DFT results

- rhombohedral Pb₂CdSnTe₄ (space group R3̄m, no. 166): MACE-MPA-0 (machine-learned potential) formation enthalpy -0.37 eV/atom
- monoclinic AgInSTe (space group Cc, no. 9): HSE06 hybrid DFT formation enthalpy -0.47 eV/atom
- BaMgCd (space group P-6m2): DFT-LDA (remark: doubtful: it relaxed to a cell whose proportions differ from the given one's by over 8%) formation enthalpy -0.20 eV/atom
- Cd4SSeTe2 (space group Cm): DFT (PBEsol) formation enthalpy -0.46 eV/atom